Computed values

We ran r2SCAN+rVV10 on CaPtBi (F-43m) and found that its net magnetization is 0.00 Bohr magnetons per atom. When AgCd2AlSe4 (I-42m) is calculated with HSE06, the calculated E_gap is 1.85 eV. When K2HgSnTe4 (I-42m) is calculated with the Wannier-Mott model (on r2SCAN's masses and permittivity), the exciton Bohr radius (Wannier-Mott model) is 15.7 Å and the E_b (Wannier-Mott) is 0.063 eV. We ran r2SCAN+rVV10 on ZnBr3Cl (C2/c) and found that its static dielectric constant κ is 8.3.